Within HISS, chlorine incorporated in place of oxygen in an amorphous In-Zn-O network (In-to-Zn ratio of 2 to 1) (O site with initial bond lengths O–In 2.11, 2.14, 2.16 Å and O–Zn 2.39 Å, Fermi level at the CBM, chemical potentials from ½Cl₂ and ½O₂) (remark: a learned potential made the glass; not checked against measurements; one site in one model) is found to have a formation energy (charge +1) of 1.58 eV.